A (110) surface slab of Zr4ScN5 (about 10 Å thick ({210} on the underlying cubic axes), with C for the outermost N) was studied in GGA-PBEsol, where its ⟨d_NN⟩ equals 2.168 Å, its thickness between the outermost atoms equals 9.116 Å and its nearest-neighbor distance between a substituted site and the rest of the film equals 2.147 Å.